Calculated properties

substitutional Mo at the Si site 0.7 Å below the Si/Ti-terminated TiSi(210) surface, axes b < c < a / rev-vdW-DF2 / height of Mo relative to the top atomic plane of the clean surface -0.53 Å / distance of Mo from the ideal lattice position 0.15 Å / r(Mo–nearest Ti) 2.41 Å / r(Mo–nearest Si) 2.52 Å / Bader effective charge of Mo -0.81 e / maximum relaxation distance of any host atom 0.14 Å
Mo in place of one Si atom 2.3 Å below the Mo/Si-terminated tetragonal MoSi2(110) surface / rev-vdW-DF2 / height of Mo relative to the top atomic plane of the clean surface -1.97 Å / distance of Mo from the ideal lattice position 0.29 Å / nearest Mo–Mo distance for the Mo atom 2.40 Å / r(Mo–nearest Si) 2.65 Å / Bader effective charge of Mo 0.32 e / maximum relaxation distance of any host atom 0.32 Å